DFT results

ScNi4Cu intermetallic in F-43m, No. 216, 2 GPa | DFT (LDA) | density of states within about 0.2 eV of the Fermi energy 0.983 states/eV per atom
Ti3Mg2 in R-3m, -2.4% biaxial strain in the (0001) plane | WC | density of states within about 0.2 eV of the Fermi energy 1.266 states/eV per atom | spin polarization P close to the Fermi level 4.18 % | maximum local spin moment 0.712 Bohr magnetons
η-Hf3N2 in R-3m | LDA (VWN) | theoretical E_g 0.0 eV
LaAu4Pd in F-43m | HISS (remark: without LO-TO splitting) | highest Γ-point phonon frequency 215 1/cm
TaAgAl intermetallic in Imma, No. 74 | optPBE-vdW | density of states within about 0.2 eV of the Fermi energy 0.541 states/eV per atom
VCrIr3Mn3 intermetallic in P-6m2, No. 187, uniaxially strained by -1% along [11-20] | SevenNet-l3i5 (machine-learned potential) | average volume per atom 13 Å³/atom
K2Al2SeS3 in P1, No. 1 | DFT-PBEsol | Hill-averaged shear modulus G_H 6.51 GPa | Young's modulus E in the Hill approximation 17.23 GPa | highest zone-center phonon frequency of the computed cell 517.3 1/cm | alloy formation enthalpy from the C2 parent compounds KAlS2 and KAlSe2 -1.686 meV/atom | ν_VRH 0.324 | polycrystalline longitudinal sound velocity 3.467 km/s
Y2SbO2 in I4/mmm, No. 139, in the unit cell of Y2BiO2 | MACE-MPA-0 (machine-learned potential) | wavenumber of the lowest-lying optical phonon at the Brillouin zone centre (negative if imaginary) 50.01 1/cm
Mg2Zn2S3Te in Amm2, No. 38 | DFT-r2SCAN | formation energy -1.1 eV/atom
cadmium zinc oxide CdZn3O4 in Amm2, No. 38, in the unit cell of MgZn3O4 | DFT-r2SCAN | mean NN distance 1.930 Å | ⟨d_NN⟩ (Cd site, 4-fold coordination) 2.125 Å
Ga3AlPAs3 in R3m, No. 160, 2 GPa | DFT-HSE06 | wavenumber of the lowest-lying optical phonon at the Brillouin zone centre (negative if imaginary) 53.44 1/cm
Ta2MoW5 intermetallic in P-4m2, No. 115 | revTPSS | average volume per atom 16 Å³/atom
zirconium osmium germanide ZrOsGe in P-62m, No. 189 | DFT-HSE06 | formation energy -0.8 eV/atom
Ti2SiGe in Cmmm, No. 65 | DFT (LDA) (remark: doubtful: it includes the strain energy of another functional's geometry) | formation energy -0.6 eV/atom
HfZrZnIn intermetallic in I4/mmm, No. 139 | DFT-PBEsol | average volume per atom 19 Å³/atom
sodium beryllium nitride NaBeN in Cmce, No. 64 | PET-OMat-S (machine-learned potential) (remark: without LO-TO splitting) | highest Γ-point phonon frequency 971 1/cm
Ga2Al3As4P in R3m, No. 160 | DFT-HSE06 | theoretical smallest direct gap 2.095 eV
lithium tin iodide LiSn2I5 in C2, No. 5 | SevenNet-0 (machine-learned potential) | formation energy -0.8 eV/atom
strontium tin lead silicide Sr2SnPbSi in Pm, No. 6, -1.2% isotropic strain within the (010) plane | DFT-r2SCAN | d_max from Pb to its first coordination shell 2.678 Å | perpendicular strain ε_⊥ along the (010) normal 0.488 %
tantalum niobium germanide Ta2NbGe6 in C222, No. 21 | HISS | theoretical E_g 0.0 eV
copper tantalum oxide CuTaO3 in R-3c, No. 167 | DFT-PBEsol | C33 291.5 GPa | C44 66.85 GPa | ν_VRH 0.392 | polycrystalline longitudinal sound velocity 5.910 km/s | polycrystalline shear wave velocity 2.492 km/s | θ_D from the mean sound velocity 378.1 K
Pb2Sn2S3Se in R-3m, No. 166 | TPSSh | theoretical smallest direct gap 0.179 eV
lithium gallium scandium oxide Li2GaScO4 in I-4, No. 82 | HSEsol | wavenumber of the lowest-lying optical phonon at the Brillouin zone centre (negative if imaginary) 213.7 1/cm
tantalum germanide Ta5Ge in Cmmm, No. 65, in the unit cell of Ta5Sn | r2SCAN+SOC | theoretical E_g 0.0 eV